AgHSe (Aem2); DFT (LDA); cell volume per atom: 18.0 Å3/atom
WTi5C3N3 (P4mm); r²SCAN+SOC; cell volume per atom: 9.9 Å3/atom
CdZn2In2O6 (R3m); Hartree-Fock; cell volume per atom: 13.5 Å3/atom
InGaAsP (P-4m2), -1.5% [001] uniaxial strain; DFT (PBEsol); strain energy: 1.127 meV per atom; stress along the uniaxial loading direction (positive for tension): -0.987 GPa